DFT results

wurtzite CdS [P63mc], -1.5% uniaxial strain along [1-100]
functional: optB86b-vdW
E_strained − E_unstrained: 0.859 meV per atom
uniaxial stress (tension positive): -0.634 GPa

AgHg2InS4 [I-42m, no. 121], [001] axis strained uniaxially by +1%
functional: r2SCAN meta-GGA
V/N: 25 Å3/atom

BeAg2GeSe4 [I-4, no. 82]
functional: r2SCAN meta-GGA
average electron effective mass: 0.14 m_e

La6Al3Ga2Ge [C2, no. 5]
functional: r2SCAN meta-GGA
theoretical density: 5.455 g/cm³
nearest-neighbor distance averaged over all atoms: 2.934 Å
unit-cell parameter a: 9.645 Å
lattice parameter b: 11.69 Å
c-axis length: 6.267 Å
interaxial angle β in the conventional cell: 103.9 degrees

InGa2Al2As5 [I-4m2], -1.5% uniaxial strain along [110]
functional: optB88-vdW
calculated smallest valence-to-conduction band gap at the same k-point: 0.497 eV

TiTa2Ir [P42/mmc, no. 131]
functional: PET-OMat-S (machine-learned potential)
remark: without LO-TO splitting
highest phonon wavenumber at q = 0 (without LO–TO splitting): 319 cm⁻¹

CuInSe2 [P3m1, no. 156]
functional: N12
Debye temperature derived from elastic moduli: 208.5 K
lab value: CuInSe2 (chalcopyrite, I-42d): Debye temperature = 221.9 K

Si5Ge [I-4m2, no. 119]
functional: WC
remark: doubtful: it includes the strain energy of another functional's geometry
E_f: 0.0 eV atom⁻¹